First-principles data

| crystal | space group | case | theory | remark | result |
|---|---|---|---|---|---|
| MnGe4 | Fmmm | - | r2SCAN | - | density of states within about 0.4 eV of the Fermi level 0.414 states/eV per atom; largest spin moment on one atom 2.754 μB |
| Li$_7$Mg$_5$Ni$_4$Ag$_2$ | Cm | biaxial ε$_∥$ = +0.5%, (001) plane | r2SCAN | - | volume 15.2 Å³ per atom |
| KZn2I5 | #5 | - | HSE06 | - | mean electron effective mass 0.36 electron masses |
| Co$_3$NiAl$_4$ | P3m1 | - | rVV10 | - | lowest optical phonon at the zone centre (negative if imaginary) 55.04 cm⁻¹ |
| MgCu$_2$TiS$_4$ | I$\bar{4}$ | - | r2SCAN | doubtful | hole mass (harmonic mean over directions) 1.314 m_e |
| Sn$_2$PtS$_3$Se$_3$ | P3m1 | - | MACE-MPA-0+D3(BJ) (machine-learned potential) | - | volume 22.7 Å³ per atom |
| Y$_4$PSb$_3$ | Cmmm | - | MACE-MPA-0 (machine-learned potential) | - | formation energy -1.24 eV per atom |
| CuGeO$_3$ | R3c | - | MACE-MPA-0 (machine-learned potential) | - | formation energy -1.21 eV per atom |
| Ir$_3$Pd$_2$ | I4/mmm | - | PBEsol | - | density of states within about 0.2 eV of the Fermi level 1.363 states/eV per atom |
| K$_2$PbHfSe$_4$ | P2/m | - | PBEsol | - | hole mass (harmonic mean over directions) 0.348 m_e; shear modulus (Hill average) 23.16 GPa; Young's modulus (Hill average) 57.80 GPa; Poisson's ratio (Hill average) 0.248; longitudinal speed of sound in a polycrystal 3.461 km/s |
| InFeTiO5 | P-1 | - | PBE+U | - | largest spin moment on one atom 4.260 μB |
| LiGe$_2$P$_3$ | Imm2 | - | HSE06 | - | calculated band gap 0.87 eV |
| PuCo$_3$C | Pm$\bar{3}$m | - | PBEsol | - | calculated band gap 0.00 eV |
| C$_8$H$_8$OS$_2$ | P$\bar{1}$ | biaxial ε$_∥$ = +0.5%, (001) plane | HISS | - | calculated band gap 3.02 eV |
| Hf$_2$S | P6$_3$/mmc | - | PET-OMat-S (machine-learned potential) | - | volume 19.5 Å³ per atom |
| InYPo$_2$ | R$\bar{3}$m | - | PBEsol | - | density 7.562 g/cm³; mean distance to the nearest neighbour 3.203 Å; lattice constant a 4.413 Å; lattice constant c 24.29 Å; mean distance from the In site to its 6 nearest neighbours 3.363 Å |